Calculated properties

At the GGA-PBEsol level, RuCoSnAl [P4mm] (-1% biaxial strain in the (001) plane) shows a net moment of 0.06 μB per atom.

At the r2SCAN+SOC level, Ba2TaSnO6 [P4/mmm] ((001) plane strained biaxially by +3%) (remark: doubtful) shows a density of states within about 0.4 eV of the Fermi level of 0.169 states/eV per atom.

At the GGA-PBEsol level, TbYAl4 [P6/mmm] ((11-20) plane strained biaxially by +1.2%) shows a volume of 20.8 Å³ per atom.

At the GGA-PBEsol level, GeSnS4 [I-4] shows a static permittivity of 9.6.

According to GGA-PBEsol, In2PSb [P3m1] has a volume of 29.8 Å³ per atom.

At the MACE-MPA-0 (machine-learned potential) level, GaInBN3 [P3m1] shows a lowest optical phonon at the zone centre (negative if imaginary) of 59.80 cm⁻¹.

According to GGA-PBE, DyFeSn2 [Cmcm] has a volume of 22.1 Å³ per atom.

According to GLLB-SC, Sb4Se3Te3 [Pm] (uniaxially strained by -2% along [100]) (remark: doubtful) has a hole mass (harmonic mean over directions) of 0.285 m_e.

At the GGA-PBE level, Ge5SiN8 [Pm] (at p = 5 GPa) shows a longest distance from Ge to its first shell of neighbours of 1.881 Å and a change in volume of -2.511 %.

According to r²SCAN, AuCu3-type YIn3 has a shear modulus (Hill average) of 28.16 GPa, a Young's modulus (Hill average) of 73.13 GPa, an elastic constant C11 of 97.36 GPa, an elastic constant C12 of 41.99 GPa, an elastic constant C44 of 28.49 GPa and a Poisson's ratio (Hill average) of 0.298.

At the MACE-MPA-0 (machine-learned potential) level, In4GaP2As3 [R3m] ((11-20) plane strained biaxially by -0.5%) shows a volume of 27.2 Å³ per atom.

At the GGA-PBE level, CuGaTe2 [R-3m] shows a density of states within about 0.2 eV of the Fermi level of 0.628 states/eV per atom and a mean Fermi velocity of 6.617 10⁵ m/s.

At the MACE-MPA-0 (machine-learned potential) level, YSc2N3 [P-3m1] (remark: without LO-TO splitting) shows a top optical phonon of 626 cm⁻¹.

According to LDA, Sb2AsClI2 [Pmc21] has a hole mass (harmonic mean over directions) of 0.877 m_e.

According to MACE-MPA-0 (machine-learned potential), LaGdO3 [P3m1] (remark: without LO-TO splitting) has a top optical phonon of 458 cm⁻¹.

According to LDA, a nanosheet of BiSbSe3 (biaxially strained in plane by +1.5%) has a hole mass (harmonic mean over directions) of 0.938 m_e, an energy relative to the unstrained cell of 3.217 meV/atom and a mean in-plane stress, positive in tension of 1.322 N/m.

At the MACE-MPA-0 (machine-learned potential) level, ScGa2AlO6 [R3] ((0001) plane strained biaxially by -2.25%) shows a volume of 9.8 Å³ per atom.

As measured, Si (Fd-3m) has a band gap of 1.1 eV (bulk). According to GGA-PBEsol, 4H-Si [P63/mmc] has a theoretical band gap of 0.44 eV.

At the GGA-PBEsol level, 4H-Ge (strained +2.25% in shear between [1-100] and [0001]) shows a lowest optical phonon at the zone centre (negative if imaginary) of 46.67 cm⁻¹.

According to MACE-MPA-0 (machine-learned potential), GeSi5N8 [Pm] ((001) plane strained biaxially by -1.5%) has an energy relative to the unstrained cell of 6.791 meV/atom and a mean in-plane stress, positive in tension of -6.838 GPa.

At the r²SCAN level, Al2ScInN4 [P2/m] (uniaxially strained by +2.4% along [001]) shows a longest distance from Al to its first shell of neighbours of 2.123 Å and a mean transverse strain of -0.483 %.

According to MACE-MPA-0 (machine-learned potential), SrMgCuBi2 [P3m1] has an elastic constant C44 of 3.93 GPa, a Poisson's ratio (Hill average) of 0.425, a longitudinal speed of sound in a polycrystal of 2.699 km/s, a transverse speed of sound in a polycrystal of 0.973 km/s and an elastic Debye temperature of 105.8 K.

According to PET-OMat-S (machine-learned potential), IrCu [R-3m] (remark: without LO-TO splitting) has a top optical phonon of 241 cm⁻¹.

At the LDA level, Sc8AlInN10 [P2/m] ((001) plane strained biaxially by +1.5%) shows a theoretical band gap of 0.20 eV.